DFT results

crystal, space group, case, theory, electronic density of states near the Fermi level (within about 0.2 eV) [states/eV per atom]
Sc2CuGa2, C2/m, "(010) surface, 8.2 Å film", r²SCAN, 0.714